Ga2Al4P3As3 [P3m1]; r2SCAN; static dielectric constant: 11
orthorhombic BaSc2Te4 [No. 66]; MS-B86bl (remark: doubtful); electron effective mass: 1.22 m_e
orthorhombic TiNbAl [No. 44]; MACE-MPA-0 (machine-learned potential) (remark: without LO-TO splitting); highest zone-center phonon: 305 cm-1
trigonal Mg2MnHgTe4 [No. 156]; PBEsol+SOC (remark: not the ground state); magnetic moment: 0.6 μB/atom